Q: What does hybrid DFT (HSE06) give for ZnHOF (R3m, rhombohedral) (initial space group R3m)?
A: The theoretical smallest valence-to-conduction band gap at the same k-point is 5.152 eV.

Q: What does DFT (r2SCAN) give for PdCo2Mn (P4mm, tetragonal) (under 3 GPa)?
A: The density of states within about 0.2 eV of the Fermi energy is 0.649 states/eV per atom, the average band velocity magnitude at E_F is 3.273 10⁵ m/s, the DOS spin polarization near E_F is -58.74 % and the highest spin magnetic moment among all atomic sites is 3.809 Bohr magnetons.